Calculated properties

When the reaction Mo(CO)6 → Mo(CO)5* + CO* at a full inhibitor layer of hexafluoroacetylacetone (enol) (bound by Hhfac → C5HO2F6* + ½ H2; 2.8 per nm²), less one molecule per cell, on bare (100) face of TiN (1.78 nm² surface unit cell) is calculated with optB88-vdW//r2SCAN+rVV10 (remark: not checked against measurements; its electronic state is in doubt), the transition-state energy (relative to the separated reactants) is 0.87 eV, the activation barrier (from the adsorbed state) is 1.50 eV, the shift of the transition-state energy by the inhibitor (inhibited less uninhibited surface, each at its best site) is 1.69 eV and the reaction energy (from the separated reactants to the adsorbed products) is 0.08 eV. When bis(diethylamino)silane adsorbed on a full inhibitor layer of butanethiol (bound by BuSH → C4H9S* + ½ H2; 6.1 per nm²) on bare Cu(111) surface (1.48 nm² surface unit cell) is calculated with r2SCAN+rVV10 (remark: not checked against measurements), the molecular adsorption energy (negative if bound) is -0.46 eV. We ran r2SCAN+rVV10 on MoCl5 adsorbed on a full inhibitor layer of bis(dimethylamino)dimethylsilane (bound by SiMe2(NMe2)2 → SiC4H12N* + C2H6N*; 1.3 per nm²) on pristine cubic TaN(100), distorted (1.54 nm² surface unit cell) (remark: not checked against measurements; its electronic state is in doubt; the ideal slab's distortion is peculiar to this cell) and found that its molecular adsorption energy (negative if bound) is -6.14 eV. When the reaction Si-H* + MoF6 → Si-F* + MoHF5 on H-terminated Si$_{0.5}$Ge$_{0.5}$(100)-(2×1) (one H per dimer atom) (surface cell area 1.22 nm², p = 10 Pa) is calculated with transition-state theory on optB88-vdW//r2SCAN+rVV10 (remark: r2SCAN+rVV10 missed its lab check on sticking probabilities; one random arrangement of the alloy; the path was followed in a higher electronic state), the log10 of the reverse rate constant in s⁻¹ (250 °C) is 8.6 and the log10 of the reaction probability per collision (250 °C) is -6.7. When (cyclopentadienyl)tris(dimethylamido)hafnium adsorbed on a full inhibitor layer of 1,2,4-triazole (bound by triazole + OH* → C2H2N3* + H2O; 4.2 per nm²), less one molecule per cell, on amorphous HfO$_2$ with 6.7×10¹⁴ OH/cm² (1.19 nm² surface unit cell) is calculated with r2SCAN+rVV10 (remark: one patch of a glass that a learned potential made), the shortest distance from the molecule's C to the surface's H is 2.23 Å, the height of the precursor's Hf above the undisturbed layer's top heavy atom is 1.8 Å and the net Bader charge of the adsorbed molecule is 0.03 e. When MoF6 adsorbed on a full inhibitor layer of trimethoxy(propyl)silane (bound by Si(nPr)(OMe)3 → SiC5H13O2* + CH2O* + ½ H2; 2.0 per nm²), less one molecule per cell, on bare Mo(110) surface (1.54 nm² surface unit cell) is calculated with transition-state theory on rev-vdW-DF2//r2SCAN+rVV10 (remark: not checked against measurements; the reference layer relaxed to a lower form; with estimated vibrations), the Arrhenius activation energy of molecular desorption (400 °C) is 4.17 eV, the log10 of the rate constant of molecular desorption in s⁻¹ (250 °C) is -24.0, the log10 of the rate constant of molecular desorption in s⁻¹ (400 °C) is -15.0 and the log10 of the rate constant of molecular desorption in s⁻¹ (550 °C) is -9.3. When bis(cyclopentadienyl)nickel adsorbed on a full inhibitor layer of (dimethylamino)trimethylsilane (bound by SiMe3(NMe2) + H* → SiC3H9* + C2H7N; 0.7 per nm²) on methylated amorphous SiO$_2$ as a model for SiOCH, with 2.8 Si–CH$_3$ nm⁻² and 1.4 OH nm⁻² (surface cell area 1.45 nm², p = 10 Pa) is calculated with transition-state theory on HSE06-D3(BJ)//r2SCAN+rVV10 (remark: not checked against measurements; one patch of a glass that a learned potential made; the slab may have a lower form; with estimated vibrations), the log10 of the equilibrium fractional coverage by the intact molecule, ignoring reactions (250 °C) is -6.7. When triisobutylaluminium adsorbed on a full inhibitor layer of aniline (bound by aniline → C6H6N* + ½ H2; 1.9 per nm²) on bare Ru(0001) surface (surface cell area 1.57 nm², p = 10 Pa) is calculated with transition-state theory on r2SCAN+rVV10 (remark: not checked against measurements; with estimated vibrations), the log10 of the equilibrium fractional coverage by the intact molecule, ignoring reactions (250 °C) is 0.0. We ran transition-state theory on optB88-vdW//r2SCAN+rVV10 on H2 adsorbed on amorphous Al2O3 with 7.2 OH per nm², carrying the product of O-H* + RuCpEt(CO)2 → O-RuEt(CO)2* + CpH (surface cell area 1.11 nm², p = 10 Pa) (remark: not checked against measurements; one patch of a glass that a learned potential made; the precursor's own reaction is doubtful; the slab has a lower form) and found that its log10 of the equilibrium fractional coverage by the intact molecule, ignoring reactions (250 °C) is -7.3. We ran transition-state theory on optB88-vdW//r2SCAN+rVV10 on the reaction [C2H4S2]H* + Hf(NMe2)4 → [C2H4S2]Hf(NMe2)3* + HNMe2 (Hf(NMe2)4 = tetrakis(dimethylamido)hafnium) at a full inhibitor layer of 1,2-ethanedithiol (bound by ethanedithiol + NH2* → C2H5S2* + NH3; 3.4 per nm²), less one molecule per cell, on amorphous Si$_3$N$_4$ with 4.3×10¹⁴ cm⁻² NH$_2$ and 4.3×10¹⁴ cm⁻² NH (surface cell area 1.16 nm², p = 10 Pa) (remark: not checked against measurements; its edge-sharing tetrahedra may be unusually reactive; one patch of a glass that a learned potential made; the reference layer relaxed to a lower form; the slab has a lower form; with estimated vibrations) and found that its log10 of the net rate per site in s⁻¹, ignoring competing reactions (150 °C) is 4.1, its log10 of the net rate per site in s⁻¹, ignoring competing reactions (250 °C) is 4.0 and its log10 of the net rate per site in s⁻¹, ignoring competing reactions (350 °C) is 3.4. We ran HSE06-D3(BJ)//r2SCAN+rVV10 on MoCl5 adsorbed on a full inhibitor layer of butanethiol (bound by BuSH + NH2* → C4H9S* + NH3; 3.4 per nm²), less one molecule per cell, on Si(100)-(2×1):NH$_2$,H (one pair per dimer, NH$_2$ confined to one side of the dimer row) (1.18 nm² surface unit cell) (remark: not checked against measurements) and found that its molecular adsorption energy (negative if bound) is -1.26 eV. We ran transition-state theory on r2SCAN+rVV10 on the reaction O-H* + HfCl4 → O-HfCl3* + HCl at a full inhibitor layer of trimethoxy(propyl)silane (bound by Si(nPr)(OMe)3 + H* → SiC5H13O2* + CH4O; 2.0 per nm²) on amorphous TiO$_2$ with 4.1×10¹⁴ OH/cm² (surface cell area 1.46 nm², p = 10 Pa) (remark: not checked against measurements; from a constrained structure, not a true saddle; one patch of a glass that a learned potential made; the rate leaves out the wait in a deeper state, so may be far too fast; the top may be a constrained point on the way into the layer; with estimated vibrations) and found that its log10 of the reaction probability per collision (250 °C) is -0.1.